First-principles data

compound	system	theory	remark	result
amorphous SiO2 with 4.1 OH per nm²	reaction O-H* + HfCp(NMe2)3 → O-Hf(C5H5)(NMe2)2* + HNMe2 (HfCp(NMe2)3 = (cyclopentadienyl)tris(dimethylamido)hafnium) at a full inhibitor layer of butylphosphonic acid (bound by BuPO3H2 + OH* → PC4H10O3* + H2O; 3.4 per nm²), less one molecule per cell,, 1.45 nm² cell, gas at 10 Pa	transition-state theory on rev-vdW-DF2//r2SCAN+rVV10	not checked against measurements; a spectator ligand has slipped on or left its metal; one patch of a glass that a learned potential made; the slab has a lower form; with estimated vibrations	log10 of the net rate per site in s⁻¹, ignoring competing reactions (150 °C) -11.5; log10 of the net rate per site in s⁻¹, ignoring competing reactions (250 °C) -10.3; log10 of the net rate per site in s⁻¹, ignoring competing reactions (350 °C) -9.4
bare TiN(100)	reaction C6H18NSi2* + H2 → SiMe3(NHSiMe3) + H* at a full inhibitor layer of hexamethyldisilazane (bound by SiMe3(NHSiMe3) → Si2C6H18N* + ½ H2; 1.7 per nm²), 1.78 nm² cell, gas at 10 Pa	transition-state theory on rev-vdW-DF2//r2SCAN+rVV10	r2SCAN+rVV10 missed its lab check on layers' densities and losses	log10 of the net rate per site in s⁻¹, ignoring competing reactions (150 °C) -3.8; log10 of the net rate per site in s⁻¹, ignoring competing reactions (250 °C) -1.3; log10 of the net rate per site in s⁻¹, ignoring competing reactions (350 °C) -0.5; log10 of the net rate per site in s⁻¹, ignoring competing reactions (450 °C) 0.0
a-Si<sub>3</sub>N<sub>4</sub> with 4.3 NH<sub>2</sub>/nm² and 4.3 NH/nm²	reaction [C2H3O2]* + HfCp(NMe2)3 → NMe2* + [C2H3O2]Hf(C5H5)(NMe2)2 (HfCp(NMe2)3 = (cyclopentadienyl)tris(dimethylamido)hafnium) at a full inhibitor layer of acetic acid (bound by AcOH + NH2* → C2H3O2* + NH3; 4.3 per nm²), less one molecule per cell,, 1.16 nm² cell, gas at 10 Pa	transition-state theory on rev-vdW-DF2//r2SCAN+rVV10	not checked against measurements; from a constrained structure, not a true saddle; its edge-sharing tetrahedra may be unusually reactive; one patch of a glass that a learned potential made; the separated products may be too high; the slab has a lower form; with estimated vibrations	log10 of the net rate per site in s⁻¹, ignoring competing reactions (150 °C) -17.1; log10 of the net rate per site in s⁻¹, ignoring competing reactions (250 °C) -14.8; log10 of the net rate per site in s⁻¹, ignoring competing reactions (350 °C) -13.2
bare Ru(0001) slab	reaction Hf(NMe2)4 → Hf(NMe2)3* + NMe2* (Hf(NMe2)4 = tetrakis(dimethylamido)hafnium) at a full inhibitor layer of butanal (bound by butanal → C4H7O* + ½ H2; 3.8 per nm²), 1.57 nm² cell, gas at 10 Pa	transition-state theory on optB88-vdW//r2SCAN+rVV10	not checked against measurements; the inhibitors move aside, over an unknown barrier; the product can fall back, so it assumes a further step that takes 1 s; with estimated vibrations	log10 of the net rate per site in s⁻¹, ignoring competing reactions (150 °C) -30.1; log10 of the net rate per site in s⁻¹, ignoring competing reactions (250 °C) -28.2; log10 of the net rate per site in s⁻¹, ignoring competing reactions (350 °C) -26.8
amorphous Al2O3 with 7.2 OH per nm²	reaction [C6H6N]* + Mo(NtBu)2(NMe2)2 → NMe2* + [C6H6N]Mo(NtBu)2(NMe2) (Mo(NtBu)2(NMe2)2 = bis(tert-butylimido)bis(dimethylamido)molybdenum) at a full inhibitor layer of aniline (bound by aniline + OH* → C6H6N* + H2O; 4.5 per nm²), 1.11 nm² cell, gas at 10 Pa	transition-state theory on rev-vdW-DF2//r2SCAN+rVV10	not checked against measurements; a higher saddle may lie on the way; a surface atom is drawn up, over an unknown barrier; an inhibitor lifts off the surface, over an unknown barrier; crowded by its periodic images; from a constrained structure, not a true saddle; includes a rearrangement of the surface; one patch of a glass that a learned potential made; the slab has a lower form; the top may be a constrained point on the way into the layer; with estimated vibrations	log10 of the net rate per site in s⁻¹, ignoring competing reactions (150 °C) -36.1; log10 of the net rate per site in s⁻¹, ignoring competing reactions (250 °C) -29.5; log10 of the net rate per site in s⁻¹, ignoring competing reactions (350 °C) -25.6
bare W(110) slab	reaction Zr(NMe2)4 → C8H23N4Zr* + H* (by C-H scission; Zr(NMe2)4 = tetrakis(dimethylamido)zirconium) at a full inhibitor layer of acetylacetone (enol) (bound by Hacac → C5H7O2* + ½ H2; 2.7 per nm²), 1.48 nm² cell, gas at 10 Pa	transition-state theory on optB88-vdW//r2SCAN+rVV10	not checked against measurements; a product has no bond to the surface, and might desorb; an unconfirmed saddle; assumes that the H is carried off; with estimated vibrations	log10 of the net rate per site in s⁻¹, ignoring competing reactions (150 °C) -18.4; log10 of the net rate per site in s⁻¹, ignoring competing reactions (250 °C) -16.3; log10 of the net rate per site in s⁻¹, ignoring competing reactions (350 °C) -14.8
bare Mo(110)	reaction MoCl5 → MoCl5* (between the inhibitors) at a full inhibitor layer of butylamine (bound by BuNH2 → C4H10N* + ½ H2; 5.9 per nm²), 1.54 nm² cell, gas at 10 Pa	transition-state theory on rev-vdW-DF2//r2SCAN+rVV10	not checked against measurements; each molecule is taken to wait as the bound ion; from a constrained structure, not a true saddle; the adsorbed precursor is ionized, so this holds only at about one per cell; the inhibitors move aside, over an unknown barrier; the top may be a constrained point on the way into the layer; with estimated vibrations	log10 of the net rate per site in s⁻¹, ignoring competing reactions (250 °C) -12.6; log10 of the net rate per site in s⁻¹, ignoring competing reactions (400 °C) -10.0; log10 of the net rate per site in s⁻¹, ignoring competing reactions (550 °C) -8.3
bare Cu(111)	reaction Hf(NMe2)4 → Hf(NMe2)3* + NMe2* (Hf(NMe2)4 = tetrakis(dimethylamido)hafnium) at a full inhibitor layer of 1,3-dimethylimidazol-2-ylidene (bound by IMe → C5H7N2* + ½ H2; 3.4 per nm²), less one molecule per cell,, 1.48 nm² cell, gas at 10 Pa	transition-state theory on r2SCAN+rVV10	not checked against measurements; the inhibitors move aside, over an unknown barrier; the product can fall back, so it assumes a further step that takes 1 s; with estimated vibrations	log10 of the net rate per site in s⁻¹, ignoring competing reactions (150 °C) -34.9; log10 of the net rate per site in s⁻¹, ignoring competing reactions (250 °C) -31.8; log10 of the net rate per site in s⁻¹, ignoring competing reactions (350 °C) -29.6
bare Pt(111)	reaction pyridine → C5H4N* + H* (by C-H scission), 1.07 nm² cell, gas at 10 Pa	transition-state theory on optB88-vdW//r2SCAN+rVV10	r2SCAN+rVV10 missed its lab check on sticking probabilities; assumes that the H is carried off; its electronic state is in doubt	log10 of the net rate per site in s⁻¹, ignoring competing reactions (150 °C) 4.5; log10 of the net rate per site in s⁻¹, ignoring competing reactions (250 °C) 4.4; log10 of the net rate per site in s⁻¹, ignoring competing reactions (350 °C) 4.4; log10 of the net rate per site in s⁻¹, ignoring competing reactions (450 °C) 4.2